Formula  Case  Method  Remark  Result
Al(iPr-amd) adsorbed on Al/Co-terminated CoAl(110)  iPr-amd: N,N'-diisopropylacetamidinate  rev-vdW-DF2  this method missed its lab check  formation energy referenced to solid Al and gas-phase CH4, NH3 and H2 3.66 eV
near-interfacial C_i defect in the SiO2-on-4H-SiC(11-20) structure  4.7 Å into the amorphous SiO2 from interface 1, bonded to 2 O + 1 Si at charge +2, bonded to 1 O + 2 Si at charge -2, Fermi level at the VBM of 4H-SiC, against graphite  r2SCAN  one site in one model; includes a wider rearrangement of the stack; not checked against measurements  E_f (q = 0) 4.65 eV
CNH* on the Si-terminated hexagonal MoSi2(10-11) surface  -  r2SCAN+rVV10//rev-vdW-DF2  the same calculation in rev-vdW-DF2 missed its lab check  formation energy E_f with respect to gaseous CH4, NH3 and H2 1.63 eV
H(ads) on CoSi2(111) (Si termination, SiCl precoverage 5.4 nm⁻²)  surface cell area 1.12 nm²  optB88-vdW//rev-vdW-DF2  the same calculation in rev-vdW-DF2 missed its lab check on clean surfaces  formation energy with H2(g) as the reference state -0.12 eV; coverage-induced change in adsorption energy from the clean surface (positive if weaker) 0.19 eV
substitutional chlorine impurity (Cl_O) in an amorphous oxide of In and Ga in the atomic ratio 2:1  site-averaged, EF at the CBM, relative to ½Cl2 and ½O2  r2SCAN  a learned potential made the glass; not checked against measurements; some sites trap no further electrons; some of its traps are shallow in r2SCAN, and may ionise in a larger cell  E_f (q = -1) 4.09 eV
CCCC(ads) on Mo3Si(110) with Si termination  -  rev-vdW-DF2  this method missed its lab check  reaction energy of formation from gaseous CH4 and gaseous H2 6.90 eV
CH3CH2C(O)CCCHCHC on the (321) surface of molybdenum  -  optB88-vdW//rev-vdW-DF2  the same calculation in rev-vdW-DF2 missed its lab check  formation energy E_f with respect to gaseous CH4, H2O and H2 5.16 eV
one H2O molecule incorporated in a-InGaZnO4 (intact or as two OH groups)  at a site beside a void where it rests at charge 0 as two hydroxyls, with O bonded to Zn at 2.09 Å, In at 2.16 Å, In at 2.56 Å, and O bonded to In at 2.16 Å, In at 2.18 Å, Fermi level at the conduction band minimum, against water vapour  HSE06 (relaxed in HSE06)  a learned potential made the glass; not checked against measurements, and a related check on crystals missed; without dispersion; one site in one model  E_f (q = 0) -0.67 eV
interstitial N2 molecule in a-InGaZnO of composition In:Ga:Zn = 2:3:1  site next to a void, relaxing at q = 0 to an N2 molecule with one N–Zn bond of 2.23 Å and no metal bond on the other N, Fermi level at the CBM, referenced to gas-phase N2  r2SCAN  a learned potential made the glass; not checked against measurements; without dispersion; one site in one model  E_f (q = 0) 1.92 eV
MoF2 adsorbed on Si-terminated Mo5Si3(110)  -  RPBE//rev-vdW-DF2  the same calculation in rev-vdW-DF2 missed its lab check  formation energy E_f with respect to solid molybdenum and gaseous HF and H2 -0.76 eV
F on O's site in amorphous In-Ga-Zn oxide (In:Ga:Zn = 1:1:4)  at an O site originally bonded to Ga at 1.86 Å, Zn at 2.06 Å, In at 2.09 Å, Fermi level at the conduction band minimum, against ½F2 and ½O2  HSE06  a learned potential made the glass; not checked against measurements; one site in one model; may include the glass's own relaxation  E_f (q = +1) -1.10 eV
CH3CHCH adsorbed on Si-terminated PtSi(011) (axes b < a < c)  -  RPBE//rev-vdW-DF2  the same calculation in rev-vdW-DF2 missed its lab check  reaction energy of formation from gaseous CH4 and gaseous H2 2.65 eV
Al(N(CH3)2)(C2H5) adsorbed on Al-terminated Al3Ti(110)  -  RPBE//rev-vdW-DF2  the same calculation in rev-vdW-DF2 missed its lab check  formation energy referenced to solid Al and gas-phase CH4, NH3 and H2 2.86 eV
OOH on the (111) surface of copper  -  r2SCAN+rVV10//rev-vdW-DF2  the same calculation in rev-vdW-DF2 missed its lab check  reaction energy of formation from gaseous H2O and gaseous H2 3.08 eV
cyclo[C(CHCH2)CCCHCH] adsorbed on Ru(10-15)  -  r2SCAN+rVV10//rev-vdW-DF2  the same calculation in rev-vdW-DF2 missed its lab check  reaction energy of formation from gaseous CH4 and gaseous H2 6.49 eV
interstitial H atom in the vicinity of the a-HfO2/a-In2O3 interface  1.7 Å from interface 2 in a-In2O3, bonded to 1 O for q = +1 and to 2 In for q = -1, EF at the VBM of a-In2O3, relative to H2 molecules  HISS  one site in one model; not checked against measurements  E_f (q = +1) -4.37 eV; E_f (q = -1) 4.45 eV